DFT results

At the PBEsol level, Ga3PAsSb in Cm shows a hole mass (harmonic mean over directions) of 0.074 m_e.
At the PBEsol level, a two-dimensional crystal of W2SSe3 (uniaxial strain of +2% in the sheet plane, transverse to the shortest primitive vector) (remark: doubtful) shows a hole mass (harmonic mean over directions) of 0.399 m_e.
According to PBEsol, Hf2GeSiO8 in I-4 ((110) biaxial strain, ε = +2.4%) (remark: doubtful) has a hole mass (harmonic mean over directions) of 1.458 m_e and an energy relative to the unstrained cell of 13.19 meV/atom.
According to PBEsol, SbGa3O6 in R3 has a hole mass (harmonic mean over directions) of 1.739 m_e.